1. 4H-SiC(0001) slab whose top Si atoms each carry one OH, ordered monolayer of the aminosilane C8H21NSi (O-H* + R-SiMe2(NMe2) → O-SiMe2R* + HNMe2, R = butyl), 2.44 molecules per nm², 1 per cell: rev-vdW-DF2 (remark: this kind of calculation missed its lab check; on the hexagonally stacked one of this polytype's two terraces) monolayer thickness d between the uppermost atoms of the uncoated substrate and of the molecules, neglecting H 4.6 angstrom
2. a Ga vacancy near the interface of pseudomorphic Al0.25Ga0.75N on GaN(0001), 4.2 Å into the Al0.25Ga0.75N from interface 1, the Ga face, (0001), of GaN against Al0.25Ga0.75N, at a site bonded to 4 N: HSE06 (remark: one site in one model; a metastable level; the defect moves or rebonds away from this site; not converged with the cell's size; this method missed its lab check; includes rebonding) vertical trap level above E_V of GaN, charge state +3 → +2 2.14 eV, E(q = +2, geometry of q = +3) − E(q = +2, relaxed geometry) 1.08 eV, vertical trap level above E_V of GaN, charge state +2 → +3 -0.06 eV, E(q = +3, geometry of q = +2) − E(q = +3, relaxed geometry) 1.12 eV, mass-weighted displacement ΔQ between charge states +3 and +2 4.2 amu^½ Å
3. interstitial hydrogen in amorphous indium gallium magnesium oxide (In:Ga:Mg = 1:1:1), charge -1, as a hydroxyl whose O is bonded to In at 2.14 Å, Mg at 2.24 Å, Mg at 2.42 Å, with the next O 1.83 Å from H: r2SCAN (remark: a learned potential made the glass; this method's wavenumbers just missed their lab check) O-H stretching frequency in the harmonic approximation 3307 cm^-1, R_O-H 0.986 angstrom, QTAIM charge of H 0.60 e
4. gas-phase ligand exchange between WO₂Cl₂ and BBr₃ to form WO₂BrCl and BBr₂Cl: PW6B95-D3(BJ)//ωB97X-D3(BJ) (remark: not checked against measurements) Δ_rH(298 K) -14.2 kJ mol⁻¹
5. a single Sb adatom at a close-packed step of Au(100): transition-state theory on PBEsol with r²SCAN+rVV10's prefactor (remark: the same calculation in r2SCAN+rVV10 missed its lab check on barriers) terrace diffusion hop rate per path at 25 °C 0.00024 s⁻¹, terrace diffusion hop rate per path at 100 °C 0.39 s⁻¹, terrace diffusion hop rate per path at 250 °C 1800 s⁻¹, terrace diffusion hop rate per path at 400 °C 190000 s⁻¹
6. In-Ga-Zn oxide (amorphous, 3:1:1 metal atomic ratio), O atom (bonded to 3 In; 1.91 Å from the defect) at interstitial H (charge +1; as a hydroxyl; nearest metals Ga at 2.4 Å, In at 2.6 Å, Ga at 2.6 Å, In at 2.9 Å and In at 2.9 Å): HSE06 on r²SCAN geometries (remark: such values missed their lab check; a learned potential made the glass) electric quadrupole coupling constant C_Q of the O-17 nucleus 4.72 MHz
7. Ge(100)-(2×1) with one SH and one H coadsorbed on each dimer in a non-alternating arrangement along the row, W atom (in F5W; bonded to 5 F, and to S of the surface) of the adsorbed product of the step S-H* + WF6 → S-WF5* + HF, coverage 0.78 per nm²: PBEsol ΔSCF on r²SCAN+rVV10 geometries (remark: its lab check passed, but had no case like this; its calibration, in a metal, may not carry over; the product may have lower forms; less sure, as electrons probably drifted into a level that the hole pulls down; functionals disagree widely; less sure for a transition metal in a compound) W 4f7/2 binding energy (referenced to the vacuum level of the adsorbate-free surface, calibrated to one measured line) 39.88 eV
8. β-Si₃N₄, interstitial Ta (Taᵢ), net spin 3 μB at charge +2 and 2 μB at charge +1: DD-r²SCAN (remark: such values missed their lab check) PL band width W(0 K) for electron capture by the +2 state 0.53 eV, PL band width W(0 K) for hole capture by the +1 state 0.57 eV
9. hydroxylated (1̄11) surface of monoclinic ZrO₂ with 4.5 bridging OH groups per nm², C atom (bonded to 3 H and C) of intact adsorbed RuCpEt(CO)2, coverage 0.75 per nm²: r²SCAN+rVV10 d_min(C–H) 1.09 angstrom, d_max(C–H) 1.10 angstrom, r(C-C) 1.52 angstrom, vertical distance above the highest heavy atom of the adsorbate-free surface 3.4 angstrom
10. gaseous SnH2(CO)⁻, doublet, in loosely held pieces, anion of: carbonyldihydridotin: ωB97X-D3(BJ) q_Hirshfeld(Sn) -0.54 e, q_Hirshfeld per H atom -0.19 e, Hirshfeld ρ_s(Sn) 0.94, Hirshfeld N_α − N_β for each H atom 0.02
11. planar-constrained hexagonal h-Al₀.₇₅Sc₀.₂₅N doped with Si on 6.25% of cation sites and charge-balanced by 2.08% cation vacancies, clamped to the wurtzite phase's (0001) plane at 0% biaxial strain, one quasi-random Al32Sc12Si3N48 cell: r²SCAN+rVV10 (remark: the same calculation in HSE06 missed its lab check) calculated band gap E_g (counting any defect levels) 2.23 eV
12. (101) surface of α-cristobalite SiO₂ with 4.9 Q³ silanols/nm², band of the B-O stretch of O bonded to B and Si (mixed with the B-O stretch of O bonded to B and Hf; one mode per cell) at the reacting site after the step B-O-H* + HfCl4 → B-O-HfCl3* + HCl (earlier: BCl3 binds at O-H and loses Cl as HCl, then H2O replaces the grafted group's Cl with OH, releasing HCl (twice)), 1.6 nm² cell: r²SCAN+rVV10 (remark: not checked against measurements; the product may have lower forms) I_IR per cell (E ⊥ surface) 360 km/mol
13. a bilayer of ZrSSe (Se-Zr-S from the bottom) on PtSe2 in AbC BcA stacking, sites lettered from the bottom, anions in capitals, strained to a common lattice: rev-vdW-DF2 (remark: not checked against measurements; sensitive to the choice of valence shells) total energy relative to the AbC AbC-stacked bilayer 35.48 meV per unit cell, interlayer spacing d (between the facing atomic planes) 3.097 angstrom
14. clean AlAs(001)-c(4×4)β, reaction PH2C(CH3)3(g) → PHC(CH3)3* + H* (dissociative adsorption) at the two atoms of one dimer (bare As and bare As), the dimer is the middle one of its block, 1.28 nm² cell: HSE06-D3(BJ)//r²SCAN+rVV10 (remark: not checked against measurements) energy of adsorption of the unreacted species (exothermic taken as negative) -0.60 eV, reaction energy from the separated reactants to the product, at the best site found -0.78 eV
15. Sn diffusion along the Σ3 (111)[1-10] symmetric tilt grain boundary in fcc Rh: r2SCAN (remark: this method missed its lab check) energy change on segregation from the lowest-energy site in bulk Rh (negative if energetically favourable) -0.04 eV
16. amorphous MgAl2O4, one H2 molecule, at one cell's lowest site, centred 2.34 Å from the nearest atom of the undisturbed glass, closest contact H to O 2.23 Å: r²SCAN+rVV10 (remark: not checked against measurements; a learned potential made the glass) energy of solution from the gas phase (negative if energetically favourable) -0.08 eV, solution-energy zero-point correction ΔE_ZPE 0.13 eV
17. rutile TiO₂ (#136), Co dopant on a Ti site (CoTi), net spin 3 μB at charge +2 and 2 μB at charge +1: DD-r²SCAN (remark: the same atoms are lower as another defect; one charge is never the lowest (negative U); depends on the cell's size; the host also self-traps holes; such values missed their lab check) vertical photoionization energy for hole emission from charge state +2 1.73 eV
18. Na-doped ZnSe (F-43m, 6.25% of Zn sites substituted, 1.4×10²¹ cm⁻³), periodic array of neutral dopants, at the undoped r2SCAN lattice, no spin-orbit coupling: TASK on r²SCAN geometries (remark: the same calculation in HSE06 missed its lab check) calculated E_g(doped) − E_g(undoped), taken between host-like band edges 0.122 eV
19. F-43m ZnTe host with sodium incorporated at 3.12% of the zinc lattice positions (5.6×10²⁰ cm⁻³), periodic array of neutral dopants, at the undoped r2SCAN+rVV10 lattice, no spin-orbit coupling: TASK on r²SCAN geometries (remark: not checked against measurements) free holes per dopant 1
20. zinc-blende GaAs (#216), complex formed by a Sn dopant on a Ga site and an As vacancy defect (SnGa–VAs), net spin 0 μB at charge 0 and 1 μB at charge -1: HSE06 (remark: the same atoms are lower as another defect; such values missed their lab check) PL band width W(0 K) for hole capture by the -1 state 0.11 eV
21. alpha-AlF₃ (011̄2) slab with one surplus AlF₃ formula unit on the surface, ligand transfer F* + Si(CH3)3(NMe2) → NMe2* + SiF(CH3)3, which hands NMe2 to the added Al atom (originally bonded to 5 F), 1.92 nm² cell: r²SCAN+rVV10 (remark: the product has a lower form) d(N–Al) of the new bond in the product 1.75 angstrom
22. α-As2Te3 (C2/m), Ba on As's site, on the 4i site with 3 Te neighbours at a mean 2.67 Å: r²SCAN+rVV10 with HSE06 band edges (remark: a lower state may be missing; a charge may not be stable; not converged with the cell's size; spin-orbit coupling matters here, and is left out; this method missed its lab check) E(+1/-1) - E_VBM 0.07 eV, E_CBM - E(+1/-1) 0.69 eV
23. amorphous ternary oxide containing gallium and zinc in a mole ratio of 5 to 1, Zn atom (neighbours O at 1.88, 1.95, 2.00 and 2.07 Å; nearest metal Ga at 2.98 Å; 2.33 Å from the defect) at interstitial H (charge +1; as a hydroxyl; nearest metals Ga at 2.3 Å, Zn at 2.3 Å, Ga at 2.6 Å, Ga at 2.7 Å and Ga at 2.8 Å): HSE06 ΔSCF on r²SCAN geometries (remark: not checked against measurements; a learned potential made the glass; includes a lasting rearrangement of the glass; without the cell's charged background, about 0.2 eV higher per unit of positive charge) E_B(Zn 2p) − ⟨E_B(Zn 2p, defect-free film)⟩ -0.03 eV
24. a free-standing (001) film of 6 cation layers cut from antipolar orthorhombic (Pbca) HfO2, indexed on a 10.0 × 5.2 × 5.0 Å cell, bare, doped with 1 Si for Hf per 52 Å² cell, dopants in the outermost cation layer: PBEsol on r²SCAN+rVV10 geometries (remark: not checked against measurements) energy to dissolve Si, consuming low cristobalite and producing monoclinic HfO₂ -0.349 eV per Si, ΔE_vac(doped) − ΔE_vac(undoped) with ΔE_vac taken as dopant-side face minus far face -1.23 eV
25. pristine palladium (111) substrate, C atom (in C2H5; bonded to 2 H and C, and to Pd of the surface; one of 2 alike) of reacted AlEt3 (split into C2H5Al (on Pd) and 2 × C2H5 (on Pd)), coverage 0.95 per nm²: RPBE ΔSCF on r²SCAN+rVV10 geometries (remark: its lab check passed, but had no case like this; other products may be lower) C 1s binding energy (referenced to the Fermi level, calibrated to one measured line) 283.24 eV
26. bare TiN(100), N atom (bonded to 2 C and Hf, and to Ti of the surface; one of 3 alike) of intact adsorbed Hf(NEtMe)4, coverage 0.56 per nm²: r²SCAN on r²SCAN+rVV10 geometries (remark: the hole is probably overscreened in this small cell) Bader charge on core-ionised N, counting the hole's positive charge -1.20 e, Bader electron gain ΔN of the adsorbate in response to core ionization (overestimates the transferred charge) 0.54
27. Ti-for-Ni substitution at the Σ7 [1̄11] (321) symmetrical tilt GB of NiAl (CsCl prototype), 1.09 solute atoms per nm²: r²SCAN + Landauer transport (remark: this method missed its lab check on pure metals' clean boundaries; may not be converged) additional specific resistance due to the solute 0.186 fΩ m², specific resistance (resistance × area) 0.925 fΩ m², mean electron reflection probability 49.1 %, conductance per area from the Landauer formula 0.5310 ×10¹⁵ S/m²
28. Ru at the Σ3 (111)[11̄0] symmetric tilt grain boundary in bcc W, substituting for W, 2.87 solute atoms per nm²: r²SCAN + Landauer transport (remark: this method missed its lab check on pure metals' clean boundaries; the functionals differ widely on the added resistance; may not be converged) additional specific resistance due to the solute 0.070 fΩ m², specific resistance (resistance × area) 1.54 fΩ m², mean electron reflection probability 56.6 %, conductance per area from the Landauer formula 0.3666 ×10¹⁵ S/m²
29. a free-standing (001) film of 6 cation layers cut from antipolar orthorhombic (Pbca) Hf0.5Zr0.5O2, indexed on a 10.0 × 5.2 × 5.1 Å cell, Hf and Zr in alternate planes, bare, doped with 2 Gd for Hf and 1 O vacancy per 53 Å² cell, dopants in the second cation layer: r²SCAN+rVV10 (remark: not checked against measurements; includes a lasting rearrangement of the host) average effective coordination number of Gd 7.85, average length of the bonds formed by gadolinium 2.385 angstrom, average Bader charge of Gd 2.13 e, distance between the two closest Gd atoms 4.52 angstrom, minimum Gd–oxygen vacancy separation 1.36 angstrom, mean Δ(bond vector) far from dopants 0.03 angstrom
30. Si-Si bond oxidation by H₂SO₅ in water (silicon cluster model SiF₃-SiH₃), 3 further explicit waters, etchant at 1 mol/L, its parts already together, multistep oxidation: PBE0-D3(BJ)/SMD//B3LYP-D4 (remark: this method missed its lab check) G(reactant complex) − G(separated reactants) at 25 °C 28.6 kJ mol⁻¹, ΔG(separated reactants → intermediate adduct) at 25 °C 59.4 kJ mol⁻¹, Gibbs free energy of TS2 (Si–O formation, Si–Si and O–O cleavage, H transfer) relative to the separated reactants at 25 °C 62.5 kJ mol⁻¹, ΔG_PC relative to isolated reactants (T = 25 °C) -488.9 kJ mol⁻¹
31. amorphous Si₂N₂O slab with 1.7 NH₂/nm², 3.4 OH/nm² and 3.4 NH/nm² on its surface, O atom (bonded to C, and to Si of the surface; accepting an H bond from O) of intact adsorbed MeCHO, coverage 0.85 per nm²: r²SCAN on r²SCAN+rVV10 geometries (remark: one small patch, and a learned potential made the glass; the surface is metastable, as it has a lower form; at best metastable, as a reacted form is lower) ground-state q_Bader(O) -1.36 e, Bader charge on core-ionised O, counting the hole's positive charge -0.79 e, Bader electron gain ΔN of the adsorbate in response to core ionization (overestimates the transferred charge) 0.29
32. amorphous ternary oxide containing indium and gallium in a mole ratio of 1 to 5, Ga atom (bonded to 4 O and 1 H; to 4 O without the defect; 1.76 Å from the defect) at interstitial H (charge -1; as H on metal; nearest metals Ga at 1.7 Å, Ga at 1.8 Å, Ga at 2.7 Å, Ga at 3.2 Å and Ga at 3.2 Å): LAK on r²SCAN geometries (remark: such values missed their lab check; a learned potential made the glass; usually not the lowest form at this charge) ⁷¹Ga NMR quadrupolar coupling parameter C_Q 19.1 MHz